First-principles data

| Compound | Symmetry | Functional | Remark | Formation energy [eV/atom] |
|---|---|---|---|---|
| AuInSb | No. 166 | DFT (PBEsol) | - | -0.11 |
| AgCdLaSb2 | No. 156 | DFT (PBEsol) | - | -0.52 |
| CaCd4Se4Te | No. 8 | SevenNet-l3i5 (machine-learned potential) | - | -0.74 |
| AlGa2N3 | No. 36 | PET-OMat-S (machine-learned potential) | - | -0.83 |
| WCu2Ni | P4/mmm | DFT-LDA | doubtful: it includes the strain energy of another functional's geometry | 0.44 |
| HgNa2Te2 | No. 139 | DFT-LDA | - | -0.50 |
| NbRhPb | F-43m | HSE06 hybrid DFT | doubtful: it includes the strain energy of another functional's geometry | -0.36 |
| AsBeNa | No. 187 | DFT-LDA | - | -0.38 |
| Ba2CaSe3 | No. 164 | N12 | - | -1.85 |
| Zr3C2S | P63/mmc | DFT-LDA | doubtful: it includes the strain energy of another functional's geometry | -1.36 |
| BSi2As | I-42d | DFT (PBEsol) | - | -0.06 |
| Ba2O6TaTl | No. 225 | r2SCAN meta-GGA | - | -2.67 |